{"compound": "(112̄0) face of 4H-SiC, initially bare, after uptake of 18.6 H per square nanometre", "system": "reaction 1/2 H2(g) → H(surface), periodic surface cell, 1.07 nm² in area", "method": "rev-vdW-DF2//r²SCAN+rVV10", "remark": "r2SCAN+rVV10 missed its lab check on metals; a rebuilt layer, which a real surface needn't reach", "ΔE_r averaged over coverage from 0 to this value [eV]": -0.94, "average reaction energy from 14.9 per nm² to this coverage [eV]": 0.16}
{"compound": "GaN(101̄0) with one NH₂ on each top Ga and one H on each top N, after 1.0 NH₂ per nm² are replaced by Cl", "system": "reaction NH2(surface) + 1/2 Cl2(g) → Cl(surface) + 1/2 N2(g) + H2(g), periodic surface cell, 0.99 nm² in area", "method": "HSE06//r²SCAN+rVV10", "remark": "not checked against measurements", "ΔE_r averaged over coverage from 0 to this value [eV]": -1.02}
{"compound": "bare Rh(111) following hydrogen adsorption, 24.1 × 10¹⁴ cm⁻² H added", "system": "reaction H(g) → H(surface), periodic surface cell, 0.75 nm² in area", "method": "rev-vdW-DF2//r²SCAN+rVV10", "remark": "r2SCAN+rVV10 missed its lab check; a rebuilt layer, which a real surface needn't reach; r2SCAN+rVV10's magnetism here may be an artefact", "ΔE_r averaged over coverage from 0 to this value [eV]": -2.68}